Fe3Co3Ga2C (space group P4mm, #99), under 3 GPa; rSCAN; net magnetic moment μ 1.14 μB per atom